HSE06 run on hexagonal lanthanum oxide, vacancy-assisted diffusion of substitutional magnesium on lanthanum sites, q = -4 (remark: The guest and the vacancy have formal charges of one sign, so they may repel, and be kept together only by the definition; In earlier runs, with structures that HSE06 relaxed itself, its barrier was 1.38 eV, so r2SCAN's may not suit this or the later methods; this method missed its lab check) finished: barrier height for (0 0 1) in-plane migration = 1.50 eV
r²SCAN with HSE06 band edges run on silver zinc phosphate (AgZnPO4) (P2_1/c), point defect C_O, site 4e at 0.35 0.67 0.12, in the growth that favours it most finished: formation energy in the -2 charge state with the Fermi level at the valence band maximum = 12.71 eV